Computed values

Formula, Symmetry, Theory, Valence-band effective DOS at 300 K [cm^-3], Energy separation to the next valence band of the same spin [eV], ΔE to VB top of opposite spin [eV]
Cu(C3H4O3N)2·2H2O, P-1, r2SCAN+rVV10, 6.8e+20, 0.66, 0.22
Cs2OsBr6, Fm-3m, r2SCAN+rVV10, 6.3e+20, 1.03, 0.43
RbHg2MnBr8, P-1, r2SCAN+U+rVV10, 5.3e+19, 0.12, 0.24
Ra2AmNbO6, Fm-3m, DFT (r2SCAN), 2.3e+20, 0.00, 2.52